DFT results

When Nb substituting for Ge in thortveitite-type Sc2Ge2O7 (space group C2/m) (1 in 6) is calculated with PBEsol, the total magnetization of the cell is 0.995 μB and the largest single-site spin moment (m_max) is 0.305 μB.
When the (100) face of tetragonal La₃CoBi (space group I4/mcm) (thickness t = 11.2 Å) is calculated with PBEsol, the surface energy is 0.9 J/m^2.
We ran PBEsol on the (100) face of tetragonal ScRuCoP₂ (space group I4̄m2) (thickness t = 3.8 Å) and found that its WF is 4.5 eV.
We ran PBEsol on Co2AgCu (space group R-3m) and found that its formation energy from the elements is 0.3 eV/atom.
We ran optPBE-vdW on a two-dimensional structure of tetragonal Cu₂MoSe₄ (space group I4̄2m) (1L) and found that its electron affinity (EA) is 4.4 eV.
When a neutral Cu monovacancy (10-fold site) in triclinic Co₃Cu₃Al₈ (space group P1̄) (28-atom host supercell) is calculated with PBEsol (remark: doubtful: it relaxed to a cell whose proportions differ from the given one's by over 8%), the average DOS within approximately ±0.4 eV of the Fermi level is 0.395 states/eV per atom.
When I-site S (site 3 of 6) in trigonal MgI₂ (space group P3m1) (1/24 substitution) is calculated with SCAN+rVV10 (remark: doubtful: it includes the strain energy of another functional's geometry), the ΔE_sub is 1.6 eV.
When a neutral Nb monovacancy (site 1 of 2) in alpha-NbO₂ (space group I4₁/a) (48-atom host supercell, O-rich regime) is calculated with HSE06 (remark: doubtful: it includes the strain energy of another functional's geometry), the E_f is -4.2 eV.